Computed values

DFT (PBEsol) run on ZrMnZn4 [F-43m] finished: enthalpy of formation = -0.14 eV atom⁻¹